Relaxed structures from a DFT study of an O vacancy near the interface of HfO2 on GaAs(110)

They can include metastable forms and reference structures, such as a clean host or a free molecule. Learned potentials proposed many of the starting structures, and made any amorphous part.

A periodic cell (As48Ga48H4Hf39O77, charge +2), relaxed in HSE06:
216
Lattice="11.3358 0 0 0 12.0234 0 -0.0142 0.5917 27.5038" pbc="T T T"
Ga 8.25 2.207 0.174
As 1.234 0.106 0.302
Ga 2.815 2.046 0.431
As 1.3 4.037 0.407
As 6.938 4.303 0.488
Ga 8.655 10.358 0.471
As 7.278 8.292 0.617
Ga 2.649 10.156 0.555
Ga 8.498 6.176 0.661
As 1.262 8.083 0.718
Ga 2.589 6.031 0.799
Ga 5.831 0.169 2.205
As 9.827 2.16 2.225
Ga 0.006 0.196 2.407
As 4.263 2.083 2.432
As 4.292 10.226 2.366
Ga 5.597 4.135 2.544
Ga 11.31 4.084 2.459
As 4.288 6.188 2.511
Ga 5.669 8.219 2.51
As 9.926 10.229 2.547
As 9.946 6.131 2.581
Ga 11.238 8.196 2.716
As 7.072 0.152 4.35
Ga 8.509 2.134 4.331
As 1.415 0.18 4.434
As 1.458 4.134 4.414
Ga 2.866 10.221 4.409
Ga 2.893 2.129 4.461
As 7.079 4.127 4.479
Ga 8.46 6.143 4.521
Ga 2.842 6.17 4.51
As 7.091 8.179 4.499
Ga 8.485 10.202 4.514
As 1.464 8.195 4.56
Ga 5.689 0.155 6.373
As 9.932 2.159 6.359
Ga 0.025 4.157 6.403
As 4.261 10.187 6.433
Ga 0.013 0.158 6.461
As 4.27 2.143 6.48
Ga 5.677 4.145 6.486
As 4.282 6.163 6.505
As 9.938 6.162 6.468
Ga 0.017 8.173 6.534
Ga 5.674 8.184 6.498
As 9.94 10.172 6.495
Ga 8.524 2.161 8.377
As 1.472 4.169 8.384
Ga 2.853 10.183 8.45
As 7.131 12.16 8.358
Ga 2.842 2.139 8.469
As 7.101 4.158 8.474
Ga 2.881 6.172 8.521
Ga 8.516 6.167 8.46
As 1.462 8.162 8.511
As 7.101 8.179 8.507
Ga 8.55 10.161 8.51
As 1.423 12.17 8.486
Ga 5.692 12.165 10.32
As 10.014 2.175 10.352
Ga 5.631 4.146 10.443
Ga 0.082 4.183 10.364
As 9.952 6.155 10.44
As 4.258 2.12 10.469
Ga 0.075 8.119 10.521
Ga 5.673 8.21 10.51
As 10.017 10.134 10.519
As 4.226 10.188 10.478
Ga 0.047 12.174 10.53
As 4.278 6.189 10.567
As 7.297 12.17 12.187
Ga 8.535 2.245 12.261
As 1.583 4.127 12.313
Ga 8.42 6.165 12.339
As 7.071 4.15 12.408
As 7.083 8.206 12.53
Ga 8.585 10.124 12.493
Ga 2.777 10.162 12.496
Ga 2.954 2.097 12.561
As 1.45 8.098 12.583
As 1.421 12.196 12.615
Ga 2.97 6.133 12.685
Ga 5.68 12.093 13.892
Ga 0.077 4.464 14.119
As 10.078 2.301 14.247
As 9.704 6.105 14.364
Ga 11.111 8.137 14.37
As 4.178 10.22 14.438
As 4.378 2.056 14.547
Ga 5.837 4.077 14.513
Ga 5.698 8.274 14.575
Ga 11.216 12.184 14.57
As 4.455 6.127 14.738
As 9.794 10.232 14.691
H 9.028 2.345 15.362
O 1.202 5.087 15.424
O 6.487 11.731 15.57
O 7.121 3.954 15.95
H 6.507 8.539 15.999
O 0.379 8.028 16.252
O 0.203 0.704 16.477
Hf 4.393 12.021 16.593
Hf 8.472 5.467 16.78
O 8.914 7.571 16.753
Hf 1.287 6.235 16.903
O 6.588 6.213 17.088
Hf 10.2 9.002 17.213
Hf 7.251 11.453 17.307
O 2.662 10.89 17.394
O 3.127 1.304 17.506
Hf 10.416 2.197 17.453
O 2.953 7.52 17.456
O 5.964 1.139 17.561
O 8.92 3.578 17.582
Hf 4.542 6.026 17.553
O 8.838 0.769 17.67
Hf 6.755 2.929 17.7
O 4.999 3.871 17.725
O 2.771 5.02 17.734
O 5.295 10.531 17.662
O 8.3 9.743 17.802
O 11.024 5.561 17.878
O 1.04 2.622 18.117
Hf 7.307 7.902 18.102
Hf 1.387 12.347 18.073
Hf 3.54 9.304 18.285
Hf 3.143 3.149 18.412
O 5.159 7.762 18.568
O 10.951 10.595 18.63
O 8.439 6.284 18.752
O 10.646 8.002 18.982
O 10.869 1.178 19.163
O 7.389 11.475 19.461
Hf 9.381 11.892 19.586
O 7.093 3.252 19.725
Hf 10.311 6.045 19.688
O 1.953 9.338 19.744
O 5.099 5.393 19.921
O 1.977 0.878 19.983
O 10.425 3.81 19.982
O 2.207 3.908 20.049
O 4.248 10.07 20.029
O 4.333 2.366 20.065
O 6.966 8.502 20.102
Hf 0.003 9.271 20.346
Hf 0.665 2.62 20.464
Hf 6.22 10.391 20.646
Hf 5.304 7.228 20.705
O 8.922 1.332 20.951
Hf 8.702 3.479 20.987
Hf 5.482 3.713 21.053
O 8.943 5.547 21.138
O 0.523 6.361 21.052
O 3.331 7.204 21.135
O 10.019 10.707 21.123
Hf 3.494 0.834 21.276
O 5.358 12.046 21.49
Hf 2.291 5.311 21.557
O 9.979 8.139 21.64
Hf 3.006 9.263 21.636
O 5.107 9.004 21.938
O 0.145 1.402 22.054
O 0.955 3.808 22.175
O 1.052 8.924 22.153
O 4 4.32 22.309
O 7.174 4.28 22.268
O 7.438 10.766 22.312
O 6.051 6.675 22.448
O 3.01 11.162 22.404
O 2.823 1.965 22.666
O 5.788 2.294 22.693
Hf 8.021 6.281 22.765
Hf 9.158 9.622 22.787
Hf 9.693 0.941 22.867
O 9.304 3.039 22.883
Hf 0.129 7.276 23.048
Hf 6.186 12.256 23.323
O 1.846 6.07 23.365
O 7.726 8.292 23.422
O 9.905 6.052 23.634
Hf 0.941 2.486 23.75
Hf 5.752 8.638 23.81
O 9.995 11.187 23.809
O 7.86 1.116 23.948
O 3.386 8.982 23.921
Hf 4.191 3.029 24.007
Hf 7.575 3.137 24.07
O 10.23 8.606 24.174
O 5.519 10.575 24.274
O 4.534 0.888 24.421
Hf 3.364 11.297 24.474
O 10.705 1.478 24.6
O 7.657 5.358 24.591
O 1.691 12.394 24.639
O 2.391 3.248 24.889
O 0.184 4.298 24.865
O 4.04 5 24.873
O 5.912 3.425 25.106
O 0.816 7.277 25.177
Hf 2.037 5.299 25.273
O 5.633 7.401 25.304
O 0.887 9.876 25.347
Hf 9.819 5.099 25.407
Hf 11.292 11.698 25.418
Hf 5.804 5.481 25.598
Hf 2.478 8.557 25.667
O 8.803 3.396 25.802
Hf 10.685 8.589 26.101
O 3.371 10.314 26.288
O 3.096 6.794 26.413
O 9.695 6.785 26.583
O 9.966 10.44 26.597
H 3.885 2.608 26.797
H 6.381 8.806 26.909
As 7.008 0.694 27.493

A periodic cell (As48Ga48H4Hf39O77, charge +1, net moment 1 μB), relaxed in HSE06:
216
Lattice="11.3358 0 0 0 12.0234 0 -0.0142 0.5917 27.5038" pbc="T T T"
As 7.022 0.092 -0.002
Ga 8.229 2.219 0.124
As 1.236 0.096 0.305
Ga 2.817 2.037 0.448
As 1.321 4.029 0.428
As 6.924 4.308 0.489
Ga 8.66 10.349 0.466
As 7.283 8.282 0.615
Ga 2.643 10.139 0.554
Ga 8.503 6.163 0.651
As 1.256 8.073 0.719
Ga 2.596 6.029 0.798
Ga 5.837 0.16 2.211
As 9.816 2.154 2.209
Ga 0.002 0.194 2.403
As 4.27 2.074 2.446
As 4.293 10.218 2.367
Ga 5.6 4.132 2.546
Ga 11.311 4.067 2.457
As 4.292 6.186 2.517
Ga 5.677 8.213 2.509
As 9.929 10.219 2.549
As 9.949 6.12 2.58
Ga 11.243 8.185 2.714
Ga 8.515 2.127 4.323
As 7.077 0.144 4.359
As 1.415 0.173 4.434
As 1.46 4.125 4.418
Ga 2.869 10.214 4.41
Ga 2.897 2.121 4.469
As 7.082 4.119 4.484
Ga 8.466 6.133 4.519
Ga 2.844 6.163 4.511
As 7.096 8.171 4.502
Ga 8.492 10.194 4.516
As 1.465 8.188 4.565
Ga 5.695 0.146 6.383
As 9.935 2.151 6.359
Ga 0.031 4.148 6.408
As 4.264 10.18 6.438
Ga 0.019 0.152 6.463
As 4.274 2.135 6.489
Ga 5.682 4.137 6.49
As 4.285 6.154 6.509
As 9.942 6.154 6.471
Ga 0.022 8.165 6.54
Ga 5.679 8.175 6.499
As 9.945 10.165 6.499
Ga 8.53 2.152 8.381
As 1.476 4.161 8.392
As 7.135 12.152 8.372
Ga 2.849 2.13 8.48
As 7.105 4.15 8.479
Ga 2.887 6.164 8.528
Ga 8.522 6.158 8.463
As 1.466 8.154 8.518
As 7.105 8.171 8.509
Ga 2.859 10.176 8.458
Ga 8.556 10.154 8.516
As 1.427 12.163 8.491
Ga 5.701 12.158 10.341
As 10.018 2.166 10.357
Ga 0.089 4.174 10.375
As 9.955 6.145 10.445
As 4.263 2.113 10.482
Ga 5.638 4.138 10.452
Ga 0.08 8.109 10.529
Ga 5.676 8.203 10.513
As 10.021 10.127 10.524
As 4.229 10.182 10.49
Ga 0.055 12.166 10.539
As 4.283 6.181 10.573
As 7.297 12.165 12.216
Ga 8.542 2.239 12.271
As 1.593 4.119 12.322
Ga 8.42 6.159 12.345
As 7.074 4.142 12.417
As 7.085 8.202 12.529
Ga 8.591 10.119 12.501
Ga 2.776 10.151 12.512
Ga 2.966 2.088 12.584
As 1.453 8.085 12.588
As 1.426 12.19 12.623
Ga 2.982 6.124 12.702
Ga 5.671 12.079 13.921
Ga 0.084 4.482 14.123
As 10.091 2.307 14.249
As 9.698 6.107 14.368
Ga 11.118 8.129 14.381
Ga 5.84 4.064 14.53
As 4.177 10.205 14.452
As 4.378 2.04 14.574
Ga 5.706 8.265 14.582
Ga 11.219 12.18 14.58
As 4.464 6.122 14.749
As 9.801 10.226 14.69
H 9.031 2.363 15.353
O 1.207 5.142 15.405
O 6.456 11.679 15.599
O 7.133 3.935 15.949
H 6.541 8.535 15.982
O 0.398 8.035 16.247
O 0.214 0.681 16.47
Hf 4.392 11.959 16.658
Hf 8.486 5.476 16.804
O 8.936 7.582 16.757
Hf 1.301 6.243 16.926
O 6.609 6.195 17.093
Hf 10.225 9.006 17.226
Hf 7.279 11.455 17.323
Hf 10.439 2.203 17.439
O 2.689 10.852 17.435
O 3.118 1.275 17.496
O 5.962 1.12 17.566
O 8.935 3.584 17.589
Hf 4.556 5.987 17.582
O 2.948 7.5 17.554
O 8.841 0.777 17.65
Hf 6.766 2.909 17.694
O 5.006 3.839 17.729
O 2.78 4.98 17.686
O 8.339 9.758 17.817
O 5.345 10.487 17.756
O 11.02 5.574 17.877
O 1.029 2.64 18.08
Hf 7.317 7.927 18.106
Hf 1.384 12.286 18.073
Hf 3.125 3.12 18.409
Hf 3.607 9.27 18.409
O 5.204 7.756 18.495
O 10.986 10.621 18.626
O 8.443 6.315 18.766
O 10.67 8.012 18.985
O 10.845 1.21 19.157
O 7.391 11.534 19.458
Hf 9.375 11.926 19.606
O 7.085 3.266 19.71
Hf 10.318 6.052 19.702
O 1.943 9.352 19.751
O 1.933 0.909 19.946
O 5.024 5.417 19.879
O 10.429 3.835 20.006
O 2.191 3.926 20.031
O 4.321 2.341 20.059
O 6.903 8.605 20.059
O 4.072 10.695 20.084
Hf -0.006 9.287 20.362
Hf 0.668 2.616 20.467
Hf 5.214 7.311 20.638
Hf 6.127 10.509 20.614
O 8.917 1.362 20.963
Hf 8.687 3.515 20.981
Hf 5.446 3.727 21.009
O 8.939 5.578 21.138
O 0.507 6.35 21.072
O 10.014 10.718 21.11
Hf 3.514 0.663 21.18
O 3.291 7.154 21.29
Hf 2.291 5.299 21.578
O 9.962 8.159 21.631
Hf 3.001 9.281 21.551
O 5.447 12.194 21.566
O 5.073 9.116 21.852
O 0.128 1.377 22.044
O 0.993 3.75 22.197
O 7.129 4.355 22.21
O 1.045 8.929 22.151
O 3.993 4.288 22.296
O 7.441 10.812 22.289
O 6.009 6.79 22.418
O 3 11.132 22.482
O 2.891 1.859 22.635
Hf 7.975 6.321 22.742
O 5.878 2.36 22.77
Hf 9.128 9.647 22.773
Hf 9.669 0.984 22.893
O 9.256 3.079 22.883
Hf 0.116 7.285 23.041
O 1.792 6.04 23.382
O 7.708 8.325 23.416
Hf 6.227 12.264 23.39
O 9.869 6.075 23.62
Hf 1.023 2.377 23.724
Hf 5.693 8.607 23.749
O 9.977 11.207 23.806
O 3.429 8.931 23.939
O 7.881 1.152 24.014
Hf 4.202 3.004 23.99
Hf 7.497 3.183 24.02
O 10.216 8.625 24.168
O 5.522 10.559 24.259
O 4.569 0.895 24.481
Hf 3.401 11.301 24.489
O 10.732 1.486 24.597
O 7.595 5.37 24.555
O 1.7 12.391 24.651
O 4.022 5.007 24.83
O 2.403 3.226 24.883
O 0.177 4.303 24.899
O 5.883 3.437 25.154
O 0.809 7.287 25.181
Hf 2.017 5.272 25.266
O 5.642 7.419 25.294
O 0.891 9.874 25.349
Hf 9.804 5.09 25.373
Hf 11.287 11.685 25.407
Hf 5.761 5.497 25.599
Hf 2.487 8.541 25.649
O 8.77 3.415 25.804
Hf 10.682 8.579 26.084
O 3.368 10.295 26.299
O 3.101 6.777 26.416
O 9.69 6.77 26.574
O 9.969 10.44 26.597
H 3.888 2.604 26.822
H 6.387 8.79 26.906

A periodic cell (As48Ga48H4Hf39O77, charge +1, net moment 1 μB), relaxed in HSE06:
216
Lattice="11.3358 0 0 0 12.0234 0 -0.0142 0.5917 27.5038" pbc="T T T"
As 7.035 0.113 0.004
Ga 8.19 2.274 0.138
As 1.239 0.102 0.307
As 6.86 4.368 0.276
Ga 2.832 2.036 0.431
As 1.321 4.022 0.426
Ga 8.672 10.372 0.489
Ga 8.473 6.149 0.638
Ga 2.648 10.149 0.566
As 1.269 8.071 0.721
As 7.317 8.309 0.66
Ga 2.608 6.017 0.798
Ga 5.838 0.176 2.206
As 9.809 2.17 2.206
Ga 0.007 0.217 2.407
As 4.291 2.104 2.421
Ga 5.648 4.16 2.417
As 4.301 10.23 2.372
Ga 11.31 4.076 2.458
As 4.308 6.196 2.507
Ga 5.689 8.227 2.522
As 9.943 6.123 2.559
As 9.948 10.239 2.561
Ga 11.238 8.188 2.711
Ga 8.517 2.144 4.32
As 1.431 0.195 4.431
As 7.083 0.154 4.356
As 1.468 4.137 4.414
As 7.078 4.133 4.423
Ga 2.871 10.225 4.408
Ga 2.919 2.142 4.451
Ga 8.474 6.138 4.51
Ga 2.86 6.17 4.501
As 7.105 8.179 4.516
Ga 8.498 10.205 4.52
As 1.472 8.192 4.556
Ga 5.702 0.154 6.378
As 9.94 2.163 6.357
Ga 0.041 4.157 6.406
As 4.268 10.188 6.438
Ga 0.029 0.166 6.46
As 4.284 2.146 6.48
Ga 5.694 4.148 6.452
As 4.292 6.163 6.506
As 9.949 6.16 6.467
Ga 0.03 8.171 6.534
Ga 5.686 8.185 6.509
As 9.957 10.176 6.502
Ga 8.537 2.161 8.377
As 1.484 4.167 8.393
As 7.143 12.158 8.369
Ga 2.861 2.138 8.476
As 7.109 4.157 8.459
Ga 2.896 6.169 8.528
Ga 8.53 6.163 8.463
As 1.472 8.158 8.517
As 7.115 8.178 8.52
Ga 2.864 10.182 8.458
Ga 8.566 10.161 8.519
As 1.434 12.173 8.495
Ga 5.707 12.158 10.336
As 10.017 2.175 10.362
Ga 5.649 4.146 10.443
Ga 0.098 4.178 10.379
As 4.274 2.117 10.481
As 9.961 6.147 10.451
Ga 0.088 8.111 10.531
Ga 5.69 8.204 10.528
As 10.029 10.129 10.534
As 4.237 10.182 10.489
Ga 0.057 12.175 10.543
As 4.292 6.185 10.577
As 7.31 12.159 12.208
Ga 8.536 2.244 12.275
As 1.604 4.127 12.326
As 7.068 4.149 12.427
Ga 8.433 6.157 12.36
Ga 8.6 10.111 12.515
Ga 2.782 10.158 12.507
Ga 2.97 2.09 12.58
As 1.47 8.082 12.59
As 7.089 8.196 12.558
As 1.428 12.193 12.632
Ga 3.009 6.124 12.718
Ga 5.698 12.078 13.921
Ga 0.097 4.438 14.14
As 10.082 2.293 14.243
As 9.726 6.09 14.383
Ga 11.148 8.115 14.393
As 4.188 10.21 14.445
Ga 5.804 4.091 14.533
As 4.388 2.036 14.574
Ga 5.697 8.25 14.613
Ga 11.219 12.189 14.596
As 9.825 10.212 14.712
As 4.43 6.126 14.809
H 9.063 2.343 15.381
O 1.232 5.026 15.447
O 6.508 11.681 15.589
O 7.097 3.976 15.968
H 6.519 8.547 16.018
O 0.434 7.99 16.27
O 0.184 0.72 16.502
Hf 4.393 11.96 16.627
Hf 8.433 5.475 16.779
O 8.925 7.572 16.779
Hf 1.39 6.197 16.91
O 6.575 6.253 17.155
Hf 10.253 8.974 17.227
Hf 7.264 11.43 17.335
O 2.69 10.816 17.448
O 3.118 1.239 17.507
Hf 10.443 2.222 17.538
O 5.959 1.095 17.563
O 8.936 3.606 17.558
O 3.049 7.476 17.558
O 8.811 0.806 17.709
Hf 6.798 2.871 17.693
O 5.327 10.481 17.702
O 5.048 3.813 17.802
O 2.827 4.967 17.772
Hf 4.605 5.991 17.789
O 11.161 5.537 17.919
O 8.374 9.756 17.865
Hf 1.364 12.266 18.087
O 1.068 2.58 18.154
Hf 7.364 7.906 18.197
Hf 3.164 3.08 18.428
Hf 3.605 9.266 18.387
O 11.06 10.57 18.618
O 8.479 6.261 18.765
O 5.224 7.753 18.779
O 10.655 7.986 18.996
O 10.882 1.12 19.185
O 7.379 11.466 19.485
Hf 9.381 11.858 19.604
O 7.121 3.197 19.708
Hf 10.372 6.011 19.684
O 2.021 9.219 19.791
O 10.442 3.706 19.909
O 5.11 5.383 19.936
O 1.962 0.797 19.987
O 4.336 2.269 20.063
O 2.243 3.859 20.068
O 4.243 10.158 20.122
O 7.075 8.523 20.183
Hf 0.056 9.228 20.366
Hf 0.699 2.57 20.487
Hf 6.24 10.387 20.703
Hf 5.523 7.141 20.913
O 8.926 1.285 20.956
Hf 8.727 3.465 20.974
Hf 5.494 3.628 21.019
O 0.579 6.369 21.015
O 9.065 5.468 21.149
O 10.047 10.659 21.1
Hf 3.482 0.724 21.276
O 3.437 7.124 21.279
O 5.38 12.048 21.537
Hf 2.323 5.3 21.558
O 10.017 8.125 21.637
Hf 3.067 9.163 21.684
O 5.203 8.939 21.969
O 0.127 1.372 22.075
O 0.947 3.779 22.171
O 7.152 4.313 22.207
O 1.093 8.901 22.179
O 4.02 4.265 22.263
O 7.486 10.823 22.34
O 3.031 11.095 22.463
O 2.817 1.912 22.629
O 5.835 2.293 22.692
Hf 7.981 6.284 22.692
Hf 9.162 9.603 22.772
Hf 9.662 0.926 22.886
O 9.278 3.023 22.869
Hf 0.123 7.257 23.047
O 5.832 6.579 23.092
O 1.794 6.024 23.354
O 7.69 8.296 23.355
Hf 6.2 12.277 23.359
O 9.897 6.061 23.581
Hf 0.923 2.466 23.753
O 10.005 11.169 23.803
Hf 5.727 8.648 23.933
O 3.442 8.923 23.946
O 7.865 1.129 24.006
Hf 4.167 3.028 23.975
Hf 7.555 3.16 24.062
O 10.207 8.599 24.18
O 5.505 10.618 24.296
O 4.529 0.923 24.436
O 7.736 5.335 24.534
Hf 3.373 11.323 24.499
O 10.689 1.466 24.612
O 1.686 12.403 24.648
O 3.949 5.043 24.759
O 2.378 3.228 24.883
O 0.149 4.282 24.864
O 5.866 3.532 25.015
Hf 5.741 5.692 25.169
O 0.81 7.276 25.166
Hf 1.987 5.284 25.27
O 0.893 9.867 25.339
Hf 9.773 5.114 25.362
Hf 11.289 11.688 25.416
O 5.596 7.61 25.572
Hf 2.482 8.547 25.678
O 8.789 3.387 25.783
Hf 10.684 8.584 26.098
O 3.367 10.314 26.296
O 3.054 6.771 26.405
O 9.694 6.786 26.563
O 9.974 10.439 26.604
H 3.889 2.588 26.788
H 6.394 8.849 26.975

A periodic cell (As48Ga48H4Hf39O77), relaxed in HSE06:
216
Lattice="11.3358 0 0 0 12.0234 0 -0.0142 0.5917 27.5038" pbc="T T T"
Ga 8.215 2.276 0.103
As 1.243 0.112 0.295
As 6.901 4.375 0.283
Ga 2.829 2.05 0.432
As 1.323 4.043 0.432
Ga 8.692 10.378 0.471
Ga 8.504 6.168 0.626
As 7.332 8.321 0.646
Ga 2.651 10.159 0.568
As 1.282 8.085 0.714
Ga 2.623 6.034 0.792
Ga 5.847 0.191 2.194
As 9.812 2.182 2.19
Ga 0.016 0.235 2.397
As 4.297 2.12 2.413
Ga 5.656 4.177 2.41
As 4.306 10.248 2.365
Ga 11.309 4.09 2.458
As 4.317 6.213 2.497
Ga 5.696 8.246 2.5
As 9.956 10.255 2.548
As 9.952 6.143 2.561
Ga 11.25 8.206 2.7
As 7.079 0.174 4.346
Ga 8.515 2.162 4.302
As 1.43 0.216 4.423
Ga 2.92 2.163 4.443
As 1.466 4.156 4.407
As 7.077 4.152 4.417
Ga 2.87 10.246 4.399
Ga 2.858 6.19 4.485
Ga 8.472 6.159 4.504
As 7.104 8.201 4.493
Ga 8.498 10.226 4.503
As 1.47 8.213 4.551
As 9.928 2.186 6.337
Ga 5.692 0.177 6.371
Ga 0.03 4.178 6.397
Ga 5.685 4.173 6.446
As 4.255 10.213 6.427
Ga 0.022 0.194 6.452
As 4.275 2.171 6.475
As 4.281 6.187 6.484
As 9.938 6.183 6.464
Ga 0.019 8.197 6.528
Ga 5.674 8.209 6.476
As 9.948 10.204 6.485
Ga 8.518 2.187 8.357
As 1.462 4.191 8.384
Ga 2.838 10.217 8.446
As 7.12 12.188 8.364
As 1.41 0.184 8.49
Ga 2.848 2.167 8.474
As 7.093 4.183 8.453
Ga 2.872 6.194 8.499
Ga 8.513 6.19 8.463
As 1.451 8.187 8.51
As 7.099 8.207 8.472
Ga 8.548 10.192 8.502
As 9.98 2.208 10.337
Ga 5.68 12.193 10.342
Ga 0.069 4.204 10.371
Ga 5.633 4.18 10.446
As 4.244 2.156 10.487
As 4.266 6.212 10.525
As 9.936 6.176 10.455
Ga 0.06 8.145 10.531
Ga 5.653 8.239 10.457
As 4.204 10.222 10.47
As 10.002 10.162 10.511
Ga 0.025 12.212 10.546
As 7.293 12.186 12.2
Ga 8.498 2.286 12.255
As 1.532 4.173 12.334
As 7.03 4.199 12.446
Ga 8.394 6.215 12.366
As 7.03 8.231 12.459
Ga 8.578 10.12 12.501
Ga 2.743 10.214 12.498
Ga 2.913 2.131 12.588
As 1.46 8.117 12.571
As 1.365 12.234 12.646
Ga 2.979 6.148 12.656
Ga 5.691 12.101 13.927
As 10.021 2.346 14.207
Ga 0.001 4.506 14.154
As 9.675 6.238 14.416
Ga 11.185 8.193 14.421
As 4.168 10.236 14.409
Ga 5.704 4.166 14.544
Ga 5.658 8.251 14.517
As 4.36 2.06 14.561
Ga 11.122 12.234 14.632
As 9.797 10.193 14.685
As 4.302 6.189 14.76
H 8.977 2.41 15.304
O 1.166 5.057 15.439
O 6.49 11.693 15.596
H 6.621 8.474 15.731
O 7.021 4.13 15.972
O 0.422 8.027 16.311
O 0.077 0.748 16.519
Hf 4.368 11.956 16.607
Hf 8.329 5.64 16.772
Hf 1.576 6.266 16.826
O 8.706 7.811 17.215
O 9.035 3.807 17.343
Hf 10.226 9.034 17.328
O 6.532 6.308 17.449
Hf 7.218 11.584 17.386
O 3.082 1.217 17.462
O 5.87 1.185 17.482
O 2.73 10.782 17.483
Hf 10.395 2.346 17.642
Hf 6.927 2.866 17.626
O 8.557 1.273 17.735
O 2.897 4.933 17.716
O 3.26 7.505 17.653
O 5.358 10.515 17.747
O 8.936 10.584 17.839
O 5.099 3.786 17.863
O 0.224 5.572 18.041
Hf 4.647 5.948 18.018
Hf 1.301 12.226 18.062
O 1.085 2.497 18.201
Hf 3.209 3.039 18.389
Hf 3.699 9.328 18.473
O 0.032 10.48 18.683
O 8.7 5.938 18.794
Hf 7.395 7.538 19.017
O 10.837 0.989 19.141
O 10.661 7.965 19.064
O 5.306 7.734 19.275
O 7.266 11.71 19.498
Hf 10.551 5.956 19.648
Hf 9.349 11.733 19.557
O 7.148 3.211 19.664
O 10.434 3.515 19.701
O 2.146 9.121 19.86
O 1.943 0.702 19.985
O 4.342 2.148 20.045
O 4.899 5.227 19.993
O 2.258 3.764 20.058
O 7.677 9.16 20.055
O 4.231 10.353 20.217
Hf 0.724 2.435 20.439
Hf 0.156 9.208 20.377
Hf 6.287 10.462 20.703
Hf 8.77 3.427 20.913
O 8.933 1.274 20.95
Hf 5.527 3.456 20.973
O 0.66 6.361 21.064
O 10.104 10.643 21.077
Hf 3.495 0.603 21.249
O 9.343 5.348 21.215
Hf 5.257 6.776 21.261
O 3.288 7.08 21.43
Hf 2.269 5.167 21.574
O 5.422 12.103 21.633
O 10.073 8.078 21.668
Hf 3.123 9.166 21.737
O 5.273 8.816 21.898
O 0.162 1.301 22.081
O 0.907 3.701 22.127
O 7.198 4.361 22.099
O 1.142 8.928 22.224
O 4.113 4.288 22.255
O 7.52 10.866 22.383
O 2.899 1.875 22.593
Hf 8.135 6.274 22.57
O 3.05 11.068 22.557
O 5.931 2.324 22.716
Hf 9.186 9.586 22.725
Hf 9.662 0.907 22.841
O 9.303 3.005 22.828
Hf 0.189 7.257 23.054
O 5.899 6.508 23.159
O 7.737 8.274 23.324
O 1.788 5.917 23.386
Hf 6.254 12.285 23.426
O 9.973 6.076 23.609
Hf 0.951 2.413 23.749
O 10.027 11.156 23.779
Hf 5.802 8.661 23.912
O 3.523 8.848 23.949
O 7.916 1.152 24.041
Hf 4.224 3.046 23.972
Hf 7.603 3.192 24.01
O 10.242 8.615 24.171
O 5.527 10.61 24.313
O 4.581 0.958 24.494
O 7.807 5.329 24.471
O 10.706 1.456 24.597
Hf 3.407 11.38 24.551
O 1.709 12.443 24.661
O 2.422 3.229 24.837
O 4.011 5.046 24.795
O 0.181 4.244 24.892
O 5.925 3.538 25.014
Hf 5.824 5.681 25.199
O 0.867 7.29 25.164
Hf 2.029 5.26 25.285
O 0.944 9.883 25.329
Hf 9.815 5.11 25.364
Hf 11.289 11.678 25.383
O 5.691 7.618 25.55
Hf 2.532 8.547 25.667
O 8.816 3.392 25.779
Hf 10.72 8.586 26.073
O 3.401 10.322 26.307
O 3.098 6.78 26.416
O 9.729 6.796 26.563
O 9.997 10.443 26.587
H 3.884 2.622 26.787
H 6.419 8.86 26.954
As 7.036 0.711 27.496
